Simulation summary

InGaZnO4 quenched into the amorphous state at 270 K ps⁻¹, Zn atom (bonded to 4 O at 1.92 to 2.02 Å) (the higher in coupling of 2 such), non-defective cell, melt-quench realization 1; LAK on r²SCAN geometries (remark: such values missed their lab check; a learned potential made the glass); C_Q (e²qQ/h) of ⁶⁷Zn 21.7 MHz